monoclinic CsHTe in P21/m, #11, under 2 GPa pressure | PBEsol+D3(BJ)-ATM+SOC | cell volume per atom 27.4 Å³ per atom
TaPt7 in I4/mmm | EAM (force field) | Voigt–Reuss–Hill shear modulus 43.10 GPa | Young's modulus (Voigt–Reuss–Hill average) 121.9 GPa | elastic stiffness coefficient c11 261.4 GPa | elastic stiffness coefficient c12 219.0 GPa | elastic stiffness coefficient c13 225.2 GPa | elastic stiffness coefficient c33 282.1 GPa
triclinic C6Al2Cl10N2S4 in P-1, #2, under 0.5 GPa pressure | rVV10 (remark: doubtful) | m_e* 1.72 m0
trigonal ordered W0.75Mo0.25Mn2 in P3m1, #156 | SCAN | electronic density of states near the Fermi level (within about 0.4 eV) 1.183 states/eV per atom
orthorhombic Mg3P2O8 in Cmce, #64, under biaxial strain of +2% in the (001) plane, other dimensions fixed | PBEsol | calculated minimum direct band gap 4.936 eV
tetragonal rutile VO2 | PBEsol+U (remark: doubtful: the run may have ended in a false, metastable or unconverged electronic or spin state) | electronic density of states near the Fermi level (within about 0.2 eV) 0.174 states/eV per atom | spin polarisation of the electronic states near the Fermi level 100 % | largest single-site spin moment (m_max) 1.008 Bohr magnetons
tetragonal ZnRu3Hf4 in P4/mmm, #123 | r2SCAN | a 3.235 Å | c-axis length 13.04 Å | ρ_calc 13.17 g/cm3 | ⟨d_NN⟩ 2.798 Å | shortest Ru–neighbor distance in the first coordination shell 2.788 Å | largest Ru–ligand distance in the first coordination shell 2.811 Å
rhombohedral Ca4N2ClI in R-3m, #166 | PET-OMat-S+D3(BJ) (machine-learned potential) | enthalpy of formation -1.63 eV atom⁻¹
trigonal CdNa2STe in P3m1, #156 | PBEsol+D3 | m_e* 0.13 m0
cubic Pt3O4 in Pm-3n, #223, uniaxially strained by -0.5% along [001] | PBEsol | cell volume per atom 12.4 Å³ per atom
monoclinic HSbSe2 in C2/m, #12 | rev-vdW-DF2 | enthalpy of formation -0.12 eV atom⁻¹
monoclinic AsOF in P21, #4 | GW (G0W0@HSE06) | calculated band gap 6.28 eV
tetragonal Ta2TiGe2 in P4/mbm, #127 | rMS-RPBEl (remark: doubtful: it includes the strain energy of another functional's geometry) | enthalpy of formation -0.48 eV atom⁻¹
trigonal Ag2Si3 in P-3m1, #164 | LDA | electronic density of states near the Fermi level (within about 0.2 eV) 0.282 states/eV per atom
BaAs2O6 in C2/c, +0.75% uniaxial strain along [001] | r2SCAN (remark: doubtful) | hole effective mass (harmonic mean over directions) 2.047 m0
orthorhombic CuFe3 in Cmcm, #63 | PBEsol | net magnetization 1.83 μB per atom
tetragonal Li2Na2SeTe in P4mm, #99 | MN12-SX | calculated minimum direct band gap 3.089 eV
rhombohedral GaMgSbS in R3m, #160 | r2SCAN | enthalpy of formation -0.82 eV atom⁻¹
rhombohedral CaSrNI in R-3m, #166 | PET-OMat-S (machine-learned potential) | enthalpy of formation -1.20 eV atom⁻¹
Al4NP2As in P3m1 | MACE-MPA-0 (machine-learned potential) | lowest optical-branch frequency at the BZ center (negative for an imaginary mode) 42.84 cm⁻¹
cubic LiRh7 in Fm-3m, #225 | HSE12s | Poisson's ratio (Voigt–Reuss–Hill average) 0.256 | speed of sound (longitudinal, polycrystalline) 6.268 km s⁻¹ | transverse wave speed c_T in a polycrystalline solid 3.587 km s⁻¹ | Debye temperature derived from elastic moduli 503.4 K
trigonal Zn3SrBa3H14 in P31m, #157 | r2SCAN | cell volume per atom 13.6 Å³ per atom
monoclinic BiAs3Se6 in P21/m, #11, -0.75% (001) biaxial strain | r2SCAN | hole effective mass (harmonic mean over directions) 0.590 m0 | energy difference ΔE with respect to the unstrained lattice 0.524 meV/atom | average in-plane stress (σ_xx + σ_yy)/2 (tensile > 0) -0.406 GPa
trigonal VW3S2Se4Te2 in P3m1, #156 | rev-vdW-DF2 | enthalpy of formation -0.53 eV atom⁻¹
hexagonal Cu3Co2Zr3 in P-62m, #189, -2.25% [0001] uniaxial strain, lateral dimensions fixed | PBEsol | electronic density of states near the Fermi level (within about 0.2 eV) 0.897 states/eV per atom | energy difference ΔE with respect to the unstrained lattice 4.901 meV/atom | applied uniaxial stress (σ > 0 for tension) -4.305 GPa
orthorhombic NbScBa2O6 in Amm2, #38, -3% (010) biaxial strain | PBEsol | energy difference ΔE with respect to the unstrained lattice 25.49 meV/atom | average in-plane stress (σ_xx + σ_yy)/2 (tensile > 0) -10.04 GPa
rhombohedral Al7PAs4Sb2 in R3m, #160 | PBEsol (remark: doubtful: the gap is so narrow that the bands may be inverted) | m_e* 0.34 m0
monoclinic SiO2 in P21/c, #14 | optB86b-vdW | hole effective mass (harmonic mean over directions) 3.321 m0
monoclinic CuGeSiP3 in Cm, #8, Cm ordering, 57% unlike pairs | r2SCAN | enthalpy of formation -0.15 eV atom⁻¹
tetragonal NbHf3O8 in P-4m2, #115, -0.75% (001) biaxial strain | PBEsol | cell volume per atom 10.6 Å³ per atom
tetragonal VYSrBaO6 in I-4, #82, keeping the BaSrYTaO6 lattice | HSE06 | ⟨d_NN⟩ 2.127 Å | average V-site bond length (6 nearest neighbors) 1.910 Å
monoclinic ordered Zr0.5Ti0.5Te2 in P2/m, #10, uniaxially strained by +1% along [001] | r2SCAN+D3(BJ) | largest Ti–ligand distance in the first coordination shell 2.807 Å | mean ε_trans -0.211 %